{"formula": "InGaZnO4 (amorphous, low density, 5.24 g/cm³)", "case": "O atom (bonded to 2 Ga and 1 Zn at 1.84 to 1.95 Å), melt-quench model no. 4, without defects", "xc": "r²SCAN", "remark": "such values missed their lab check; a learned potential made the glass", "quadrupole coupling C_Q of ¹⁷O [MHz]": 5.66, "field-gradient asymmetry η": 0.34}
{"formula": "amorphous indium gallium zinc oxide with an atomic ratio of In:Ga:Zn = 3:1:2", "case": "O atom (bonded to 2 In and 1 Zn at 1.87 to 2.06 Å), melt-quench model no. 2, without defects", "xc": "r²SCAN with semicore states", "remark": "such values missed their lab check; a learned potential made the glass", "quadrupole coupling C_Q of ¹⁷O [MHz]": 3.39}